First-principles data

Crystal & Symmetry & Case & Method & Remark & Result \\
\hline
GaAuCa₂ & P4/mmm, #123 & - & DFT (r2SCAN) & - & D(E) averaged from about 0.4 eV below to about 0.4 eV above EF 0.542 states/eV per atom \\
Sn3Ge2Se10 & P-3m1 & neutral Ge-on-Se antisite (site 1 of 5), 45-atom cell & hybrid DFT (HSE06) & - & D(E) averaged from about 0.4 eV below to about 0.4 eV above EF 0.308 states/eV per atom \\
L21 AlFeCo₂ & - & Al-site W (WAl), 1 in 8 & DFT-PBEsol & - & D(E) averaged from about 0.4 eV below to about 0.4 eV above EF 0.687 states/eV per atom; DOS spin polarization near EF -37.90 %; net magnetic moment of the simulation cell (spin only) 40.83 μ_B; maximum local spin moment 2.738 μ_B \\
V₂TaGe₂ & P4/mbm, #127 & - & DFT-PBEsol & - & D(E) averaged from about 0.4 eV below to about 0.4 eV above EF 0.815 states/eV per atom \\
InCdAg₃Au₄ & Cm, #8 & - & r2SCAN+rVV10 & - & D(E) averaged from about 0.4 eV below to about 0.4 eV above EF 0.289 states/eV per atom \\
ordered Hf₂Se₀.₅S₀.₅ & P6̄m2, #187 & - & r2SCAN+SOC & - & D(E) averaged from about 0.4 eV below to about 0.4 eV above EF 0.445 states/eV per atom \\
Ni₃CoGeSi₃ & R3, #146 & Ge-site Sn (SnGe), 1 in 4 & HISS & - & D(E) averaged from about 0.4 eV below to about 0.4 eV above EF 0.192 states/eV per atom \\
Pt₄HfScSi₂ & Amm2, #38 & neutral Si antisite on the Pt site (SiPt) (site 1 of 2), 32-atom cell & DFT (r2SCAN) & - & D(E) averaged from about 0.4 eV below to about 0.4 eV above EF 0.337 states/eV per atom \\
A15 InNb₃ & - & In-site Zr (ZrIn), 1 in 8 & mBEEF & - & D(E) averaged from about 0.4 eV below to about 0.4 eV above EF 1.140 states/eV per atom \\
CoSeBr & Pmmn, #59 & neutral vacant Co site (VCo), 24-atom cell & DFT (LDA) & - & D(E) averaged from about 0.4 eV below to about 0.4 eV above EF 0.785 states/eV per atom; net magnetic moment of the simulation cell (spin only) 0.022 μ_B; maximum local spin moment 0.008 μ_B \\
D019 WCo3 & P63/mmc & Sb substituting for Co, 1 in 18 & optPBE-vdW & - & D(E) averaged from about 0.4 eV below to about 0.4 eV above EF 0.973 states/eV per atom; DOS spin polarization near EF -0.24 %; net magnetic moment of the simulation cell (spin only) 0.497 μ_B; maximum local spin moment 0.098 μ_B \\
WHfN₂ & P6̄, #174 & - & BLYP & - & D(E) averaged from about 0.4 eV below to about 0.4 eV above EF 0.171 states/eV per atom \\
Fe₂NbBa₃O₉ & P3̄m1, #164 & Ba-site La (LaBa) (site 2 of 2), 11.1% La & DFT-PBEsol & doubtful: the cells may differ in a second way, such as a distortion that only some of them made, so their differences needn't come from the stated change & D(E) averaged from about 0.4 eV below to about 0.4 eV above EF 0.222 states/eV per atom; DOS spin polarization near EF -75.86 %; net magnetic moment of the simulation cell (spin only) 20.01 μ_B; maximum local spin moment 3.357 μ_B \\
MgInBi & Pnma & neutral Bi-on-In antisite, 24-atom cell & v2-sregTM & - & D(E) averaged from about 0.4 eV below to about 0.4 eV above EF 0.332 states/eV per atom \\
Pb₂RuScO₆ & P2₁/c, #14 & neutral Pb antisite on the Sc site (PbSc), 40-atom cell & DFT-PBEsol & not the ground state & D(E) averaged from about 0.4 eV below to about 0.4 eV above EF 0.373 states/eV per atom; DOS spin polarization near EF -4.60 %; net magnetic moment of the simulation cell (spin only) 8.452 μ_B; maximum local spin moment 1.142 μ_B \\
AlAu₄P₁₀ & R3m, #160 & neutral Al antisite on the Au site (AlAu) (4-fold site), 30-atom cell & DFT (LDA) & - & D(E) averaged from about 0.4 eV below to about 0.4 eV above EF 0.155 states/eV per atom \\
L21 AlCu₂Ti & - & Ti-site Hf (HfTi), 1 in 8 & DFT-PBEsol & - & D(E) averaged from about 0.4 eV below to about 0.4 eV above EF 0.448 states/eV per atom \\
PbTa₂K₃O₉ & P3̄m1, #164 & neutral Pb antisite on the Ta site (PbTa), 30-atom cell & DFT-PBEsol & - & D(E) averaged from about 0.4 eV below to about 0.4 eV above EF 0.592 states/eV per atom \\
Al₃ZrHf₁₂ & P4/mmm, #123 & neutral vacant Hf site (VHf) (site 1 of 5), 32-atom cell & r2SCAN+D3(BJ)-ATM+SOC & - & D(E) averaged from about 0.4 eV below to about 0.4 eV above EF 0.964 states/eV per atom \\
Ca2Pt4CuGe3 & P-4m2 & neutral Cu-on-Ge antisite (4-fold site), 30-atom cell & DFT (r2SCAN) & - & D(E) averaged from about 0.4 eV below to about 0.4 eV above EF 0.446 states/eV per atom \\
NbAsSe₅ & - & Nb-site Ti (TiNb) in a sheet, 1 in 4 & DFT-PBEsol & - & D(E) averaged from about 0.4 eV below to about 0.4 eV above EF 0.339 states/eV per atom \\
Al₅NiY & P4/mmm, #123 & - & DFT (r2SCAN) & - & D(E) averaged from about 0.4 eV below to about 0.4 eV above EF 0.300 states/eV per atom \\
RhIr₃ & C2/m, #12 & - & r2SCAN+SOC & - & D(E) averaged from about 0.4 eV below to about 0.4 eV above EF 0.987 states/eV per atom \\
CuAg₆Au₅ & Immm, #71 & neutral vacant Ag site (VAg) (next to 4 Ag, 6 Au and 2 Cu), 36-atom cell & DFT (r2SCAN) & - & D(E) averaged from about 0.4 eV below to about 0.4 eV above EF 0.255 states/eV per atom \\
AlPd₆Ta & P4/mmm, #123 & neutral Ta antisite on the Al site (TaAl), 32-atom cell & DFT (r2SCAN) & - & D(E) averaged from about 0.4 eV below to about 0.4 eV above EF 0.499 states/eV per atom \\
WFeCa₂O₆ & R3, #146 & W-site Nb (NbW), 1 in 4 & hybrid DFT (HSE06) & - & D(E) averaged from about 0.4 eV below to about 0.4 eV above EF 0.004 states/eV per atom; net magnetic moment of the simulation cell (spin only) 17 μ_B; maximum local spin moment 4.098 μ_B \\
HfFe4Al & F-43m & - & SCAN+rVV10 & - & D(E) averaged from about 0.4 eV below to about 0.4 eV above EF 0.654 states/eV per atom; DOS spin polarization near EF -5.87 %; maximum local spin moment 1.960 μ_B \\
Zr8N2O3 & C2/m & - & DFT (r2SCAN) & - & D(E) averaged from about 0.4 eV below to about 0.4 eV above EF 0.404 states/eV per atom \\
ordered Sn₀.₀₆₂₅Si₀.₉₃₇₅ & P3m1, #156 & - & MS-PBEl & - & D(E) averaged from about 0.4 eV below to about 0.4 eV above EF 0.054 states/eV per atom \\
RuVTa₆ & I4/mmm, #139 & Ru-site Ag (Ag_Ru), 1 in 4 & hybrid DFT (HSE06) & - & D(E) averaged from about 0.4 eV below to about 0.4 eV above EF 0.738 states/eV per atom \\
Ta₂Se & P4/nmm, #129 & - & HSE06+D3(BJ) & - & D(E) averaged from about 0.4 eV below to about 0.4 eV above EF 0.386 states/eV per atom \\
FeCa₃N₃ & P6₃/m, #176 & neutral vacant Fe site (VFe), 28-atom cell & DFT-PBEsol & - & D(E) averaged from about 0.4 eV below to about 0.4 eV above EF 0.365 states/eV per atom; DOS spin polarization near EF 25.11 %; net magnetic moment of the simulation cell (spin only) 0.544 μ_B; maximum local spin moment 1.433 μ_B \\